Computed values

compound & system & theory & remark & result \\
\hline
Σ5 (210)[001] symmetric tilt grain boundary in L12 Al3Sc & 0 K tensile test along the boundary normal without Poisson contraction, 56-site bicrystal, smallest width 4.1 Å, boundary separation 13 Å, cutoff energy 450 eV, strain referenced to the pristine bicrystal length, tensile positive & DFT (PBEsol) & - & tensile stress at 18% strain 12.9 GPa \\
formation of RuH(SiCl3)(C6H6) from Ru(C6H6) and SiHCl3 by gas-phase oxidative addition & - & collision theory for hard spheres 5 Å across & not checked against measurements; no saddle was found, and the real rate may be far lower; needs a change of spin, so may be far slower; may be far slower at low pressure & log10 k (upper bound, k in cm³ molecule⁻¹ s⁻¹, singlet path, high-pressure limit, 100 °C) -9.6; log10 k (upper bound, k in cm³ molecule⁻¹ s⁻¹, singlet path, high-pressure limit, 200 °C) -9.5; log10 k (upper bound, k in cm³ molecule⁻¹ s⁻¹, singlet path, high-pressure limit, 300 °C) -9.5; log10 k (upper bound, k in cm³ molecule⁻¹ s⁻¹, singlet path, high-pressure limit, 400 °C) -9.5 \\